DFT results

Calculations on Fm-3m Cu(111) on I41/amd ScPO4(100) with r2SCAN+rVV10 yield a closest atomic contact across the interface of 2.07 Å and an interface dipole of 0.452 eV.
With r2SCAN+rVV10 with HSE06 band edges, we obtain for Mo2N (001) on top of NiO (100) (remark: this method failed a lab check: a barrier's change between two metals on one substrate) an E_c − E_F at the interface of 1.44 eV and an E_F − E_v at the interface of 3.19 eV.